(101)-oriented α-cristobalite SiO2 capped with 4.9 OCH3 per nm² of surface, MoOCl4 adsorbed, 1.63 nm² periodic slab model
functional: r2SCAN+rVV10
d_min(Mo_molecule–O_surface): 2.58 Å
adsorbate net charge from Bader analysis: -0.03 e

native oxide of molybdenum, modeled as amorphous MoO3 with 4.1 OH per nm², MoO2Cl2 adsorbed on a full inhibitor layer of ethanol (bound by EtOH + OH* → C2H5O* + H2O; 3.4 per nm²), less one molecule per cell,, 1.46 nm² periodic slab model
functional: r2SCAN+rVV10
remark: one patch of a glass that a learned potential made
d_min(Mo_molecule–O_surface): 2.43 Å
precursor Mo height above the top non-hydrogen atom of the undisturbed layer: -1.5 Å
adsorbate net charge from Bader analysis: -0.01 e

hydroxylated rutile SnO2(110) carrying 4.7 terminal OH per nm² and 4.7 bridging OH per nm², MoCl5 adsorbed, 1.29 nm² periodic slab model
functional: r2SCAN+rVV10
remark: includes a surface proton's move; sensitive to the slab's thickness
d_min(Mo_molecule–O_surface): 1.79 Å
d_min(Cl_molecule–H_surface): 1.93 Å
adsorption-induced elongation of the molecule's longest-stretched Mo-Cl bond: 10 %
adsorbate net charge from Bader analysis: -0.47 e